First-principles data

r²SCAN ΔSCF predicts that a Zn atom (neighbours O at 1.89, 1.93, 1.96 and 2.06 Å; nearest metal Zn at 2.68 Å; 2.51 Å from the defect) at interstitial H (charge +1; as a hydroxyl; nearest metals Zn at 2.3 Å, Zn at 2.5 Å, Zn at 2.5 Å, Zn at 2.5 Å and In at 2.6 Å) in a-InZnO (In:Zn = 1:3) (remark: not checked against measurements; a learned potential made the glass; without the cell's charged background, about 0.2 eV higher per unit of positive charge) has a core-level Zn 2p binding-energy shift (relative to its element's mean in the defect-free film) of 0.30 eV.
r²SCAN with semicore states predicts that an O atom (bonded to 1 Ga and 2 Zn at 1.82 to 2.05 Å) in a-GaZnO (Ga:Zn = 1:5) (defect-free quenched configuration #5) (remark: such values missed their lab check; a learned potential made the glass) has a quadrupole coupling C_Q of ¹⁷O of 5.43 MHz.
r²SCAN+rVV10//rev-vdW-DF2 gives the reaction Ir(C2H4)2(Cp)* → Ir(cyclo[CCHCHCHCH])(C2H4)2* + H* on Ir(111) precovered with 5.0 O per nm² (surface cell area 1.61 nm²) (remark: the same calculation in rev-vdW-DF2 missed its lab check on clean surfaces' barriers; the barrier may be too low, as DFT didn't follow the whole path; any barrier to entering the layer is left out; no saddle, as the path falls straight to the products) an energy of the proposed path's top relative to the gas-phase reactant of -1.31 eV.
PBEsol on HSE06 geometries predicts that an In vacancy with added H (charge -2; 2.3 Å into the amorphous In3GaZn2O8 from the interface; nearest its centre are H at 0.8 Å, O at 1.0 Å and Zn at 1.5 Å) in a stack of a-Al2O3 on a-In3GaZn2O8 (remark: atoms' shifts narrowly missed their lab check; one small model of the interface; includes a wider rearrangement of the stack; atoms move off their sites) has an initial-state O 1s binding-energy shift caused by the defect (one atom 3.4 Å from the defect's centre) of 0.01 eV, an initial-state In 3d binding-energy shift caused by the defect (one atom 3.7 Å from the defect's centre) of -0.39 eV, an initial-state O 1s binding-energy shift caused by the defect (one atom 3.8 Å from the defect's centre) of -0.37 eV, an initial-state In 3d binding-energy shift caused by the defect (one atom 3.9 Å from the defect's centre) of -0.32 eV, an initial-state O 1s binding-energy shift caused by the defect (one atom 4.0 Å from the defect's centre, the lower in value of 2 sorts there) of -0.40 eV and an initial-state O 1s binding-energy shift caused by the defect (one atom 4.0 Å from the defect's centre, the higher in value of 2 sorts there) of 0.01 eV.
PBEsol on rescaled r²SCAN geometries predicts that an unsupported 1.13-nm-thick nanosheet with (11-20) faces, made of hexagonal MoP (P-6m2, #187) (thickness: 7 atomic layers, adsorbate: H (ordered, top side only), coverage: 5.6 atoms/nm²) (remark: functionals differ widely on its moments) has a density of states at the Fermi level (per atom of the conductor) of 0.873 states/(eV atom).
DD-RSH-CAM predicts that Co(Nb) in B-Nb2O5 (C2/c, #15) has a distance from the Co atom to its nearest neighbour, O (charge -3) of 2.00 Å and a displacement of the Co atom from the lattice site (charge -3) of 0.14 Å.
r²SCAN+rVV10//rev-vdW-DF2 gives the reaction NH3* → NH2* + H* on Mo(110) precovered with 2.3 acac per nm² (1.75 nm² cell, acac: acetylacetonate) (remark: not checked against measurements; the layer rearranges into a lower form than its reference; the layer has a lower arrangement that the search missed) a reaction energy (each species adsorbed separately) of -0.99 eV.
HSE06 on r²SCAN geometries gives an In atom (bonded to 4 O and 1 H; to 5 O without the defect; 1.83 Å from the defect) at an O vacancy holding two H (charge 0; as two H on metals; the missing O was bonded to 4 In; nearest metals In at 2.1 Å, In at 2.2 Å, In at 2.4 Å, In at 2.6 Å and In at 3.8 Å) in amorphous In-Ga-Zn-O (In:Ga:Zn = 3:1:1) (remark: such values missed their lab check, which had only other elements; a learned potential made the glass; the structure isn't a minimum in HSE06) a quadrupole coupling C_Q of ¹¹⁵In of 255 MHz.
r²SCAN+rVV10//rev-vdW-DF2 gives the reaction IrCl(CO)3* → IrCl(CO)2* + CO* on Si-terminated IrSi(011) (axes b < a < c) precovered with 7.6 CH3 per nm² (1.57 nm² cell) (remark: the same calculation in rev-vdW-DF2 missed its lab check on clean surfaces' barriers; an adsorbed state may be short-lived; the layer rearranges into a higher form than its reference, and a lower one may exist) an activation barrier from the adsorbed reactant of 0.49 eV.
r²SCAN with HSE06 band edges predicts that Si(i) in monoclinic ordered In0.125Al0.875N (Cm, #8) (atomically ordered alloy) (remark: a lower state may be missing) has a zero phonon line (hole capture at charge 0) of 3.03 eV, a relaxation energy (hole capture at charge 0) of 0.61 eV, a mean phonon energy (hole capture at charge 0) of 79 meV, a lower bound on the Huang Rhys factor (hole capture at charge 0) of 7.7, a classical barrier to nonradiative capture (hole capture at charge 0) of 2.38 eV and an emission width at 300 K (hole capture at charge 0) of 0.54 eV.
DD-PBE0 on HSE06 geometries gives a nearest-neighbor Al(Si)–P(Si) pair in orthorhombic Si2N2O (Cmc2_1, #36) (-1 charge state, S = 1/2, symmetry close to C1) (remark: this charge is never the stable one) a net spin on all the Al atoms of 0.00 electrons, a net spin on all the N atoms of 0.30 electrons, a net spin on all the O atoms of 0.21 electrons, a net spin on all the P atoms of 0.45 electrons and a net spin on all the Si atoms of 0.05 electrons.
r²SCAN+rVV10//rev-vdW-DF2 gives Si2Cl6 adsorbed on the mixed cobalt/silicon-terminated (100) face of CoSi already covered with 3.4 PF3 species per square nanometer (surface cell area 1.17 nm²) (remark: the same calculation in rev-vdW-DF2 missed its lab check on clean surfaces; the slab's lower magnetic state isn't used) an adsorption energy (negative if bound) of -1.22 eV.